DFT results

FeIr2Rh, (100)-oriented film, film thickness ca. 8 Å, Miller indices {110} in the underlying tetragonal lattice, Cr substitution at the outermost Fe positions by r2SCAN meta-GGA -> density of states within about 0.2 eV of the Fermi level 1.259 states/eV per atom, spin polarisation near the Fermi level 22.24 %, largest spin moment on one atom 3.249 μB
Ir4CuAl3 in #69 by HSE06 hybrid DFT -> volume 13.2 Å³/atom
TiRuRhAl in #216 by optB88-vdW -> density of states within about 0.4 eV of the Fermi level 0.152 states/eV per atom
WHg2TlF6 in #71, (010) slab, 7.8 Å thick by r2SCAN meta-GGA -> density of states within about 0.2 eV of the Fermi level 1.455 states/eV per atom
Au2Al in #36 by BEEF-vdW (remark: doubtful: it includes the strain energy of another functional's geometry) -> energy of formation -0.23 eV/atom; vs experimental value: Au2Al (phase not stated): formation enthalpy = -25 kcal/mol (298 K)
Hf3Ti3In2 in Pmm2 by r2SCAN meta-GGA -> volume 20.0 Å³/atom
MgSc2Zr in #123, Hf replacing Zr (Hf_Zr), substituted fraction x = 1/8 by HSE06 hybrid DFT -> substitution energy 0.07 eV
La2Y2Ge2O in #139, (100) slab, 4.5 Å thick by r2SCAN+D3(BJ)-ATM -> surface energy 1.07 J/m2
CaTiO3 in #74, neutral O vacancy (V_O) (3-fold site), supercell size: 40 atoms, reference: pure elements by SevenNet-0+D3(BJ) (machine-learned potential) -> defect formation energy 5.38 eV
Ti3Pd3Ge2Si in #189 by r2SCAN meta-GGA -> density of states within about 0.2 eV of the Fermi level 0.420 states/eV per atom
PdNi4In in #216 by MS-B86bl -> density of states within about 0.4 eV of the Fermi level 1.054 states/eV per atom
MgBeZn2Te4 in #156, (11-20) slab, 4.2 Å thick by HSE06 hybrid DFT -> ionization energy 6.34 eV
Ti3VCo4 in P4/mmm by DFT (PBEsol) -> elastic constant C13 154.2 GPa, elastic constant C33 255.7 GPa, elastic constant C44 69.78 GPa, largest spin moment on one atom 1.080 μB, Poisson's ratio (Hill average) 0.351, longitudinal speed of sound in a polycrystal 6.176 km/s
W4B3 in #12, (010) slab, 7.7 Å thick by MS0 -> density of states within about 0.2 eV of the Fermi level 0.553 states/eV per atom
SnGe3O8 in #65, F replacing O (F_O) (site 1 of 3), substituted fraction x = 1/16 by DFT (PBEsol) -> calculated widest gap near the Fermi level 0.624 eV, calculated gap between filled and empty levels 0.000 eV
ZrTiPd2 in P4/mmm by r2SCAN-L (remark: doubtful: it includes the strain energy of another functional's geometry) -> energy of formation -0.51 eV/atom